Simulation summary

ωB97X-D3(BJ) predicts that the gas-phase reaction MoO2Br2 + cyclo[NHSiH2NHSiH2] → MoO(cyclo[NSiH2NHSiH2])(OH)Br2 (second reactant: a molecular model of a silazane ring of two Si; surface modeled: silicon nitride) has a H-N distance (broken bond, in the product) of 4.10 Å, a H-N Mayer bond order (broken bond, in the product) of 0.00, a Mo-N distance (new bond in the product) of 1.87 Å, a Mo-N Mayer bond order (new bond in the product) of 1.16, a H-O distance (new bond in the product) of 0.97 Å and a H-O Mayer bond order (new bond in the product) of 0.93.